Li9Co2Al3 (space group P4/mmm) was studied in GGA-PBE, where its density equals 1.88 g/cm³, its energy above competing phases equals 23 meV/atom, its cohesive energy equals 2.67 eV/atom and its states at Fermi level equals 0.51 per eV per atom.
Cr2SbO6 (space group P4_2/mnm) was studied in PBE+U, where its density equals 5.54 g/cm³ and its states at Fermi level equals 0.30 per eV per atom.